First-principles data

Hg1 Se3 Te1 Zn3 [#156], S at the Te position (S(Te)), substituted fraction x = 1/4 / r2SCAN / energy of substitution: -0.8 eV
Hg3Se2Te [Cc], As substituting for Te, 1 in 6 / r²SCAN+D4 (remark: doubtful: it includes the strain energy of another functional's geometry) / energy of substitution: 1.0 eV
Al2 In5 N1 P6 [#1], C at the P position (C(P)) (site 3 of 6), substituted fraction x = 1/12 / PET-MAD-S 1.6 (machine-learned potential) / energy of substitution: 2.5 eV
SnGeSi10 [P3m1], C substituting for Si (site 9 of 10), 1 in 40 / SevenNet-l3i5 (machine-learned potential) / energy of substitution: 1.8 eV